PBEsol run on CaWMnP2 (I-4m2, #119), [100] axis strained uniaxially by +1% finished: electronic DOS in a window of about ±0.2 eV centered on the Fermi energy = 0.650 states/eV per atom, spin polarization near the Fermi level = -2.12 %, largest atomic spin magnetic moment = 2.302 Bohr magnetons, strain energy = 0.554 meV per atom, uniaxial stress σ (positive in tension) = 1.069 GPa
LDA run on ordered GaTe0.5Se0.5 (P-3m1, #164) finished: average volume per atom = 26 A^3/atom